## orthorhombic GeSeS(100) surface (I2₁2₁2₁)
DFT-r2SCAN results
ionization potential: 6.09 eV

## Au4ZnIn2Sn3 (P3m1)
DFT-r2SCAN results
formation energy: -0.11 eV per atom

## orthorhombic Ag₂GeS₃ (Cmc2₁), neutral Ag-site vacancy (V_Ag)
r2SCAN with the RPA's correction results
energy of a vacancy of Ag with the RPA's correction: 1.22 eV

## orthorhombic GaNb₃O₉ (Pmc2₁), start: r²SCAN
GW (G₀W₀@r2SCAN) results
calculated band gap: 4.33 eV

## rhombohedral LaAlH₆(10-10) surface (R-3m)
DFT-r2SCAN results
surface energy: 0.62 J/m²

## Mg3CdSe4 (P-43m)
r2SCAN+rVV10 results
volume: 26.5 Å³ per atom

## trigonal Fe₃Al₂Ge (P-3m1)
DFT-r2SCAN results
bulk modulus: 115 GPa

## rhombohedral Mg₃WO₆ (R-3)
DFT-HSE06 results
calculated least direct gap: 4.91 eV

## tetragonal SrTiO3 (I4/mcm)
DFT-r2SCAN results
density: 5.11 g/cm³
energy above competing phases: -47 meV/atom
cohesive energy: 6.45 eV/atom
expt.: SrTiO3 (Pm-3m): density 5.13 g/cm³ (specific gravity)

## orthorhombic Cu₂NiO₃(001) surface (Pmmn)
DFT-r2SCAN results
remark: on (001), O next to Ni, H to O
energy of H2O's fragments side by side in r2SCAN: -0.41 eV

## rhombohedral Y₃Zr₅N₈ (R-3m)
DFT-r2SCAN results
formation energy: -1.95 eV per atom

## tetragonal MgCdS₂ (P-4m2)
r2SCAN+rVV10 results
volume: 23.7 Å³ per atom

## Pd3CdPbS2 (R-3m)
DFT-r2SCAN results
formation energy: -0.48 eV per atom

## tetragonal Ag₂BeSnS₄(101) surface (I-4)
DFT-r2SCAN results
surface energy: 0.43 J/m²

## cubic Mg₂₆CdSe₂₇ (Fm-3m)
B3LYP results
formation energy: -1.42 eV per atom

## Pd8Sb3 (R-3c)
DFT-r2SCAN results
formation energy: -0.45 eV per atom

## Heusler LiNi2Ge (Fm-3m), (210) surface, no spin
DFT-r2SCAN results
surface energy: 1.50 J/m²

## triclinic YCu₈Mn₇O₁₆ (P-1)
r2SCAN+U results
remark: the magnetic order is undecided
net magnetic moment: 0.12 μB per atom

## trigonal Bi₄CdTe₇(10-12) surface (P-3m1)
r2SCAN+rVV10 results
surface energy: 0.46 J/m²

## Ba2CdP2 (Cmc21)
DFT-r2SCAN results
density: 4.84 g/cm³
energy above competing phases: -54 meV/atom
cohesive energy: 3.47 eV/atom

## tetragonal TaPd₆Cd (P4/mmm)
DFT-r2SCAN results
net magnetic moment: 0.00 μB per atom

## orthorhombic TlAgS (Pnma)
DD-r2SCANH with spin-orbit coupling results
calculated band gap: 1.01 eV

## monoclinic Ag₂InGaTe₂Se₂ (C2)
an optimally tuned hybrid with spin-orbit coupling results
calculated band gap: 1.18 eV

## monoclinic Rb₂W(O₂)₄(010) surface (P2₁/c)
band alignment in G0W0 (on r2SCAN's bands) results
remark: about 0.6 eV less on a face of like energy
ionisation energy by G0W0: 7.29 eV
electron affinity by G0W0 at the most stable face: 1.79 eV